DFT results

At the DFT-r2SCAN level, UFe5Sn (space group Pnma) shows an electric field gradient V$_{zz}$ at Sn of 5.58 ×10²¹ V/m² and a (V$_{xx}$ − V$_{yy}$)/V$_{zz}$ at the Sn site of 0.85.
According to DFT-r2SCAN, Hf$_6$NbIn$_5$ (space group Cmmm, orthorhombic) has a ρλ along the worst axis of 24.8 ×10⁻¹⁶ Ω m².
At the r²SCAN+rVV10 level, Na2CaOsCl8 (space group P2/m) shows an electron density-of-states effective mass of 14 m_e, a N$_C$ (300 K) of 1.3e+21 cm^-3, a gap to the next-higher conduction band in the same spin channel of 0.02 eV, a hole eff. mass of 39 m_e, a hole density-of-states effective mass of 13 m_e and a valence band effective density of states N$_v$ at 300 K of 1.2e+21 cm^-3.
At the DFT-r2SCAN level, Mg$_3$HfCu$_8$ (space group P3m1, trigonal) shows a number of 5d electrons per hafnium atom in filled states of 3.5, a Hf 5d-band center vs. E$_F$ (occupied states) of -2.45 eV, a number of 3d electrons per copper atom in filled states of 9.8 and a Cu 3d-band center vs. E$_F$ (occupied states) of -3.25 eV.